Simulation summary

Q: What does r2SCAN+rVV10 give for the etch step (*O)3Si(SH) + HF(g) → (*O)2SiF(SH) + *OH (HF breaking the Si-O back bond) on α-cristobalite SiO<sub>2</sub>(101) at a single-silanol coverage of 4.9 groups/nm² (cell area 1.63 nm²)?
A: The ZPE(TS) − ZPE(adsorbed reactant) is -0.04 eV, the ZPE correction to the transition-state energy relative to the separated reactants is 0.03 eV, the ΔE<sub>ZPE</sub> of adsorption into the pre-reaction state is 0.08 eV and the ΔZPE_rxn (separated reactants → product) is 0.10 eV.

Q: What does r2SCAN+rVV10 give for non-polar orthorhombic (Pbcn) Hf0.5Zr0.5O2 with Y on 3.12% of the cation sites and Ta on 3.12% of the cation sites (stress-free, one quasi-random Hf15Zr15YTaO64 cell) (remark: not checked against measurements)?
A: The shortest pseudocubic lattice parameter is 4.960 Å, the intermediate pseudocubic lattice parameter is 5.206 Å and the length of the longest pseudocubic cell edge is 5.689 Å.

Q: What does DFT (r2SCAN) give for an O atom (bonded to 3 In and 1 Zn; 3.64 Å from the defect) at an O vacancy (charge 0; the missing O was bonded to 3 In and 1 Zn; nearest metals In at 1.7 Å, Zn at 2.0 Å, In at 2.5 Å, In at 2.9 Å and In at 2.9 Å) in low-density amorphous InGaZnO<sub>4</sub> (5.53 g/cm³) (remark: not checked against measurements; a learned potential made the glass; with the core hole its sign may differ)?
A: The initial-state O 1s core-level shift (CLS) from the mean O binding energy in the defect-free film is 0.10 eV and the initial-state O 1s core-level binding energy shift relative to the same atom in the defect-free structure is -0.15 eV.

Task: estimate the transition-state theory on HSE06-D3(BJ)//r2SCAN+rVV10 result for the reaction O-H* + Hf(OiPr)4 → O-Hf(OiPr)3* + iPrOH (Hf(OiPr)4 = tetraisopropoxohafnium) on amorphous Al2O3 with 7.2 OH per nm² (2.22 nm² cell, gas at 10 Pa) (remark: r2SCAN+rVV10 missed its lab check on sticking probabilities; a higher saddle may lie on the way; an upper limit; no saddle was found; one patch of a glass that a learned potential made; the slab has a lower form).
Answer: log10 γ (γ = reaction probability per collision) at 250 °C 0.0

Q: What does harmonic transition-state theory on RPBE//rev-vdW-DF2 give for the reaction HI* → H* + I* on Al-terminated Al3Ti(110) (remark: the saddle has no imaginary mode on a rigid slab)?
A: The decadic logarithm of the forward rate coefficient in s⁻¹ at 200 °C is 12.0, the decadic logarithm of the forward rate coefficient in s⁻¹ at 300 °C is 12.0, the decadic logarithm of the forward rate coefficient in s⁻¹ at 400 °C is 12.0, the 300 °C reverse rate constant per site at unit coverages, log10(k/s⁻¹) is 1.8 and the log10 of the reactive uptake coefficient per gas-surface collision at T = 300 °C is -2.9.

Q: What does HSE06 on r2SCAN geometries give for an O atom (neighbours Ga at 1.84 Å (which has 4 O), Ga at 1.95 Å (4 O), Ga at 2.06 Å (5 O); 3.09 Å from the defect) at an O vacancy holding one H (charge 0; as H on metal; the missing O was bonded to 3 Ga; nearest metals Ga at 1.6 Å, Ga at 2.0 Å, Ga at 2.1 Å, Ga at 3.3 Å and Ga at 3.4 Å) in amorphous Ga2O3 (remark: a learned potential made the glass; this form is never the stable one in HSE06)?
A: The local s spin magnetization inside the PAW sphere is 0.006 electrons and the p-orbital spin population in the atom's PAW sphere is 0.037 electrons.

Q: What does optB86b-vdW give for a 5-layer stack of WS2 in AbA BcB CaC AbA BcB stacking (sites lettered from the bottom, anions in capitals) (remark: not checked against measurements)?
A: The valence band maximum with respect to the top-surface vacuum level is -5.419 eV and the CBM energy referenced to the top-surface vacuum level is -4.348 eV.

Q: What does r2SCAN+rVV10//rev-vdW-DF2 give for the reaction CH* → C* + H* on Al/Sc-terminated Al3Sc(111) precovered with 14.6 N per nm² (supercell area of 1.16 nm²) (remark: the same calculation in rev-vdW-DF2 missed its lab check on clean surfaces' barriers; the surface itself rearranges; the layer rearranges into a lower form than its reference; the layer has a lower arrangement that the search missed; the barrier may be too high, as the path starts above the reactants' lowest state; counts from the reactant's rearranged layer; may include a further rebuilding of the surface)?
A: The energy barrier for the surface reaction from the adsorbed initial state is 1.97 eV.

Task: estimate the TASK on r2SCAN geometries result for 3C-SiC (F-43m) with Ga on 3.7% of the C sites (1.8×10²¹ cm⁻³) (periodic array of neutral dopants, at the undoped r2SCAN lattice, no spin-orbit coupling) (remark: not checked against measurements; the valence band edge is ill-defined).
Answer: calculated mean energy of the second-lowest majority-spin impurity band in the gap (above the valence band edge) 1.13 eV, calculated bottom of the second-lowest majority-spin impurity band in the gap (above the valence band edge) 0.74 eV, calculated top of the second-lowest majority-spin impurity band in the gap (above the valence band edge) 1.52 eV, filling of the second-lowest majority-spin impurity band in the gap 97 %, share on Ga of the second-lowest majority-spin impurity band in the gap 31 % and share of the second-lowest majority-spin intragap impurity band carried by the host atoms adjacent to the Ga dopant 24 %

Task: estimate the transition-state theory on optB88-vdW//r2SCAN+rVV10 result for bis(cyclopentadienyl)dihydridomolybdenum adsorbed on a full inhibitor layer of bis(dimethylamino)dimethylsilane (bound by SiMe2(NMe2)2 → SiC4H12N* + C2H6N*; 1.1 per nm²) on TiN(100) (clean surface) (surface cell area 1.78 nm²) (remark: not checked against measurements; its electronic state is in doubt; with estimated vibrations).
Answer: molecular desorption activation energy from the local Arrhenius slope at 250 °C 0.70 eV, log10 of the molecular desorption rate constant in s⁻¹ at 150 °C 8.7, log10 of the molecular desorption rate constant in s⁻¹ at 250 °C 10.3 and log10 of the molecular desorption rate constant in s⁻¹ at 350 °C 11.3

Q: What does r2SCAN on r2SCAN+rVV10 geometries give for intact adsorbed GaEt3 on Mo(110), with half a layer of O in threefold hollows (2×1) (coverage 0.89 per nm²) (remark: at best metastable, as a reacted form is lower)?
A: The electron work function (EWF) with adsorbate is 4.81 eV.

Task: estimate the RPBE//r2SCAN+rVV10 result for the etch step *RuOF2 + *F → RuOF3(g) (the Ru is an adatom, and takes F from the terrace) on Ru(0001) with 1.0 F per nm² on its terrace (1.01 nm² cell) (remark: not checked against measurements).
Answer: reaction energy with the products still adsorbed 0.54 eV and reaction energy to the adsorbed product in its lowest form found 0.14 eV

Task: estimate the DFT (r2SCAN) result for Zn-site-doped InGaZnO<sub>4</sub> (R3m, Zr/(Zr + Zn) = 6.25 at.%, N_Zr = 7.7×10²⁰ cm⁻³) (non-SOC calculation, crystal with distinct Ga and Zn layers, ordered array of charge-neutral dopants, undoped lattice constants from r2SCAN) (remark: the same calculation in HSE06 missed its lab check).
Answer: Burstein–Moss shift ΔE<sub>BM</sub> (undoped host, rigid bands, same electron concentration) 1.439 eV, optical mass for the same number of electrons added to the frozen bands of the undoped host 0.498 m₀ and unscreened plasma energy E<sub>p</sub> for an equal density of conduction electrons in the frozen band structure of the undoped crystal 2.06 eV

Q: What does DFT (PBEsol) give for N at the coincidence interface of Ir(111) with N-terminated wurtzite AlN(000-1) (one solute atom per 0.77 nm², with AlN strained 1% and 1% to fit a 4:3 surface-cell match at 30° rotation) (remark: the same calculation in r2SCAN missed its lab check; an idealized interface, with no sites tried inside the AlN)?
A: The ΔW<sub>sep</sub> per solute atom (Rice-Wang), solute on the Ir fracture surface, negative for embrittlement is -2.74 eV.

Q: What does r2SCAN on r2SCAN+rVV10 geometries give for an N atom (in C5H4N; bonded to 2 C, and to Ir of the surface) of reacted pyridine (split into C5H4N (on Ir and O) and H (on Ir)) on Ir(111)-(2×2) with 0.25 ML of O in fcc sites (surface coverage 0.98 nm⁻²) (remark: other products may be lower)?
A: The N Bader charge (ground state) is -1.25 e, the Bader charge on core-ionised N, counting the hole's positive charge is -1.18 e and the increase in the adsorbate's Bader electron population with the core hole (an overestimate of the charge transfer) is 0.65.

Task: estimate the optB86b-vdW result for an antiparallel-stacked HfSe<sub>2</sub> bilayer in the AbC AcB configuration (biaxial strain ε = +2%, site order: bottom to top, uppercase = anion) (remark: not checked against measurements).
Answer: electrostatic potential offset between vacuum plateaus (top minus bottom) 63.5 mV, frequency of the shearing vibration between rigid layers 11.7 cm⁻¹, interlayer breathing mode frequency in the rigid-layer approximation 26.6 cm⁻¹ and change in average atomic-site electrostatic potential from the bottom layer to the top layer 53.3 mV